1. adsorbate-free Ir(111), Cl atom (bonded to Mo, and to Ir of the surface; Cl-Mo 2.57 Å, Cl-surface Ir 2.38 Å; one of 2 alike) of intact adsorbed MoOCl4, coverage 0.98 per nm²: r2SCAN on r2SCAN+rVV10 geometries (remark: partly dissociated, with a bond stretched by over 18%; at best metastable, as a reacted form is lower) ground-state Bader charge of Cl -0.43 e, Bader charge on core-ionised Cl, counting the hole's positive charge 0.02 e, adsorbate's uptake of Bader electrons in response to core ionisation (overstates the charge transfer) 0.70, difference between the highest and lowest initial-state Cl 2p3/2 shifts of like atoms 0.38 eV
2. Al0.75Sc0.25N (wurtzite), La content 16.7% of cation sites, (0001) film at 0% biaxial strain, one quasi-random Al28Sc12La8N48 cell: GGA-PBEsol (remark: not checked against measurements) longitudinal wave velocity along the c axis at constant electric displacement 7.34 km s⁻¹
3. low-density amorphous InGaZnO4 (5.53 g/cm³) with one O atom replaced by N, at an O site originally bonded to Ga at 1.90 Å, In at 2.25 Å, In at 2.25 Å, In at 2.32 Å, Fermi level at the conduction band minimum, against ½N2 and ½O2: HSE06 (relaxed in HSE06) (remark: a learned potential made the glass; not checked against measurements, and a related check on crystals missed; one site in one model) E^f (q = +1) 5.50 eV, E^f (q = 0) 4.83 eV, E^f (q = -1) 3.92 eV
4. 4H-silicon carbide, C monovacancy paired with H at an interstitial site, 4H polytype, charge -1, on the C site with 4 Si at 1.89 Å: r2SCAN meta-GGA (remark: such values missed their lab check) C 1s binding-energy shift from the defect-free crystal in the initial-state approximation (average of 4 atoms 2.8 Å from the defect center) -0.47 eV, C 1s binding-energy shift from the defect-free crystal in the initial-state approximation (average of 2 atoms 3.0 Å from the defect center) 0.09 eV, C 1s XPS binding energy shift from the pristine host (initial-state approximation, one atom 3.2 Å away from the defect center) -0.46 eV, initial-state C 1s core-level binding energy shift relative to the pristine crystal, averaged over 3 atoms at 3.4 Å from the defect center (lower value of 2 inequivalent site types at that distance) -0.45 eV, initial-state chemical shift of the carbon 1s binding energy, referenced to the perfect lattice, for the atom with the higher value of 2 distinct kinds lying 3.4 Å from the centre of the defect -0.41 eV
5. the first transition state in the aqueous cleavage of the Sn-O bond of Sn(CH3)(OH)2-OSn(OH)2CH3 (a cluster model of a tin-oxo resist) by H2SO4, 3 further explicit waters, etchant at 1 mol/L, its parts already together, a path on which the metal first binds the new group; at this point: Sn-O forms: ωB97M-V/SMD//B3LYP-D4 Wiberg bond index (WBI) for the Sn-O bond to the departing group 0.43, IAO charge on the central Sn atom 1.84 e, leaving O atom charge (IAO) -0.83 e, WBI of the forming Sn–O bond 0.10
6. intact O2 molecule in the interstitial space of amorphous In–Ga–Zn oxide (In/Ga/Zn = 2/1/2), at a site beside a void where it rests at charge 0 as a triplet O2 molecule, with O bonded to Zn at 2.35 Å, and O bonded to In at 2.56 Å, Fermi level at the conduction band minimum, against O2 gas: r2SCAN meta-GGA (remark: a learned potential made the glass; not checked against measurements, and a related check on crystals missed; without dispersion; one site in one model) E^f (q = 0) 0.90 eV, E^f (q = -1) 0.52 eV, E^f (q = -2) 0.26 eV
7. a-Al2O3 with OH coverage of 7.2 nm⁻², surface O atom (bonded to H and Al, and to Si of the adsorbate; 0.1 Å below the adsorbate-free surface's top heavy atom) beside intact adsorbed SiCl4, coverage 0.90 per nm²: PBEsol ΔSCF on r2SCAN+rVV10 geometries (remark: its lab check passed, but had no case like this; one small patch, and a learned potential made the glass; the surface is metastable, as it has a lower form; a bond of the surface opens) O 1s XPS binding energy referred to the vacuum level of the surface before adsorption and calibrated to a single measured peak 538.70 eV, O 1s BE shift from the substrate signal 2.66 eV
8. intermediate in the gas-phase formation of CuH and Al(CH3)2Cl from CuCl and AlH(CH3)2 via ligand exchange, singlet, with both the old and the new bonds: ωB97X-D3(BJ) d(Al–Cl) for the bond formed by the reaction 2.35 angstrom, Al-Cl Mayer bond order (bond formed by the reaction) 0.58
9. molybdenum oxytetrafluoride (MoOF4) in P21/c: rev-vdW-DF2 (remark: not checked against measurements; has imaginary modes) harmonic-approximation Gibbs energy of formation, T = 200 °C, references solid Mo, p(O2) = 1 bar and p(F2) = 1 bar -2.192 eV/atom, harmonic-approximation Gibbs energy of formation, T = 300 °C, references solid Mo, p(O2) = 1 bar and p(F2) = 1 bar -2.129 eV/atom, harmonic-approximation Gibbs energy of formation, T = 400 °C, references solid Mo, p(O2) = 1 bar and p(F2) = 1 bar -2.067 eV/atom
10. In-Ga-O in the amorphous phase (In:Ga at. ratio 3:1), O atom (bonded to 1 In and 2 Ga; 2.88 Å from the defect) at an O vacancy (charge +2; the missing O was bonded to 2 In and 2 Ga; nearest metals In at 2.2 Å, Ga at 2.4 Å, In at 2.5 Å, Ga at 2.6 Å and Ga at 3.4 Å): HSE06 on r2SCAN geometries (remark: such values missed their lab check; a learned potential made the glass; includes a lasting rearrangement of the glass) ¹⁷O C_Q 5.18 MHz
11. polar orthorhombic (Pca21) ZrO2 with Ge on 6.25% of the cation sites, (111) film at 0% biaxial strain, one quasi-random Zr30Ge2O64 cell, uniform polarization reversal with the polar and spacer layers swapping roles: r2SCAN+rVV10 average anion displacement during polarization switching, measured against the cations 0.472 angstrom, path-averaged effective charge of an anion -1.94 e
12. interstitial O at the asymmetric 33.6° grain boundary (-2 -13 5)/(-3 -3 2) (Σ33) in bcc Mo, site ranked 76 of 90 from the most stable by a learned potential, 0.72 solute atoms per nm²: GGA-PBEsol (remark: not checked against measurements) solute segregation energy with respect to the most stable solute site in bulk Mo (negative for attraction) -0.47 eV
13. Ga-doped layered hexagonal AlN (66.7% of cation sites, layers held flat), stress-free, one quasi-random Ga32Al16N48 cell: r2SCAN+rVV10 effective coordination number of Ga 3.8, average bond length l_av of Ga 1.954 angstrom, effective coordination number of Al 4.1, average bond length l_av of Al 1.929 angstrom, effective coordination number of N 3.9, average bond length l_av of N 1.945 angstrom
14. H interstitial in amorphous In-Ga-Zn-O (In:Ga:Zn = 1:1:2): HSE06 hybrid DFT (remark: a learned potential made the glass; not checked against measurements; only 11 of 32 sites gave a value; in r2SCAN it would probably ionise first at some sites; a larger cell would probably lower r2SCAN's barrier at most sites) standard deviation across sites of the minimum activation energy for a single hop of H from a metal to a hydroxyl, in the -1 charge state 0.32 eV
15. monoclinic hafnia, Hf-site Al, charge 0, spin 1/2, about C1 symmetry, nucleus: O with 1 Al at 1.93 Å and 2 Hf at 2.02 to 2.04 Å, 2.66 Å from the atom with the most spin: r2SCAN on HSE06 geometries (remark: a lower, rearranged state exists) electric quadrupole interaction constant eQV_zz/h of O-17 -0.45 MHz, net unpaired spin inside the atomic Voronoi polyhedron 0.034 electrons
16. wurtzite GaN with Sc on 16.7% of the cation sites, with the dopants confined to every second basal plane, stress-free, Ga40Sc8N48 cell, single domain: GGA-PBEsol (remark: the same calculation in r2SCAN+rVV10 missed its lab check) piezoelectric charge constant d33 5.0 pm/V, piezoelectric charge constant d31 -2.3 pm/V, piezoelectric charge constant d15 -3.9 pm/V, clamped-film piezoelectric coefficient d33,f along c 3.39 pm/V